{"compound": "K2Sc2PuS6", "space_group": "C2/m", "method": "r2SCAN+rVV10", "absolute value of the nuclear quadrupole coupling constant of scandium [MHz]": 2.55, "highest-frequency Sc NQR line [MHz]": 0.527}
{"compound": "CuO7P2Sr", "space_group": "#14", "method": "r2SCAN shifted to the HSE06 gap", "threshold energy for direct absorption of 1 per micrometer [eV]": 4.39, "computed absorption onset relative to the band gap [eV]": 0.03, "threshold energy for direct absorption of 10 per micrometer [eV]": 5.12, "direct optical absorption coefficient α at λ = 589 nm [per μm]": 0.00, "ideal PCE at 0.5 μm absorber thickness (direct transitions only) [%]": 0.0}
{"compound": "H2Ni2Th", "space_group": "#191", "method": "DFT (r2SCAN)", "unscreened Drude plasma energy [eV]": 5.31, "minimum unscreened plasma energy over polarizations [eV]": 4.72, "lowest bulk plasmon energy [eV]": 12.49, "plasmonic quality factor −ε1/ε2 at 633 nm": 0.52, "solar absorptance of an opaque sample [%]": 36, "luminous transmittance of a 10 nm thick film [%]": 29}
{"compound": "CaCu3Sn2", "space_group": "#12", "method": "DFT (r2SCAN)", "N_3d(EF) of Ca in states/(eV·Ca atom)": 0.35, "N_3d(EF) of Cu in states/(eV·Cu atom)": 0.11, "N_5s(EF) of Sn in states/(eV·Sn atom)": 0.030, "N_5p(EF) of Sn in states/(eV·Sn atom)": 0.54}